Crystal & System & Method & Remark & Result \\
\hline
unsupported (11-20) nanosheet of 10 cation layers taken from the wurtzite polymorph of GaN (P6_3mc) & 1 HF(ads) per side per cell, cell area 29 Å² & r²SCAN+rVV10 & not checked against measurements; sensitive to the arrangement of H & size of the vacuum-level shift from one face to the other 0.00 eV; IP − IP_bare (each from the bulk valence band edge and averaged over both faces) 0.94 eV \\
wurtzite AlN with 16.7% Ca and 16.7% Zr on the cation sublattice & (0001) film, -3% epitaxial strain, one Al32Ca8Zr8N48 SQS supercell & LDA & the same calculation in HSE06 missed its lab check & theoretical band-gap energy (counting any defect levels) 1.6 eV \\
D022 Al3Hf & single-crystalline D0_22 phase, (101) top surface, I ∥ [010], specularity parameter p = 0 at all surfaces & r²SCAN + a Boltzmann size-effect model & not checked against measurements; its bulk resistivity comes from a calculation that missed its lab check & film resistivity ρ at t = 5 nm, T = 295 K 28.6 micro-ohm cm; film resistivity ρ at t = 10 nm, T = 295 K 19.4 micro-ohm cm; film resistivity ρ at t = 20 nm, T = 295 K 14.2 micro-ohm cm \\
Si(111), with one F on each top Si atom & etch step (*Si)3SiF + H2O(g) + H2O(g) → (*Si)3Si(OH) + HF(g) + H2O(g) (H2O replacing F, with a second H2O as the proton's relay), 1.15 nm² cell & ωB97M-V//r²SCAN+rVV10 & r2SCAN+rVV10 missed its lab check on barriers & activation energy from the adsorbed state 0.32 eV; saddle-point energy relative to the separated reactants -0.41 eV; ETS − E_products(ads) 0.20 eV; effective barrier including desorption, defined as the largest rise from any state to a later state 0.99 eV \\